Formula, Symmetry, Case, Theory, Remark, Energy relative to the Fm-3m structure [meV/atom]
orthorhombic Fe-Zn compound Fe3Zn, "Immm, orthorhombic", -, WC, doubtful: it includes the strain energy of another functional's geometry, -22.67
tetragonal Ca-Rh compound Ca2Rh, "I4/mcm, tetragonal", -, OFR2, doubtful: it includes the strain energy of another functional's geometry, -108.2
monoclinic scandium lead tantalum oxide ScPb2TaO6, "P21/c, monoclinic", -, r2SCAN meta-GGA, -, -18.45
cubic AuPF6, "F-43m, cubic", -, DFT-LDA, doubtful: it includes the strain energy of another functional's geometry, -39.84
PtNiAl2, P4/mmm, -, SCAN, doubtful: it includes the strain energy of another functional's geometry, 56.49
RbNa2Bi, Pmmn, -, DFT-LDA, doubtful: it includes the strain energy of another functional's geometry, 16.05
hexagonal Zn-Pd-In compound ZnPd2In, "P63/mmc, hexagonal", -, RPA@r2SCAN, doubtful: it includes the strain energy of another functional's geometry, 177.3
Ni2CuSn, Pmmn, -, revTPSS, doubtful: it includes the strain energy of another functional's geometry, -10.59
K3AlF6, Fm-3m, started as Immm, r2SCAN meta-GGA, -, 0.02
hexagonal magnesium germanide Mg2Ge, "P-62m, hexagonal", -, MACE-MPA-0 (machine-learned potential), -, 66.90
cubic Mn-Cu-Ga compound MnCu2Ga, "F-43m, cubic", -, LDA+SOC, doubtful: it includes the strain energy of another functional's geometry, -1.12
orthorhombic Fe-Co compound FeCo7, "Pmmm, orthorhombic", -, rMS-RPBEl, doubtful: it includes the strain energy of another functional's geometry, 8.54
AgPd2Zn, P4/mmm, started as P4/mmm, RPA@r2SCAN, -, -61.48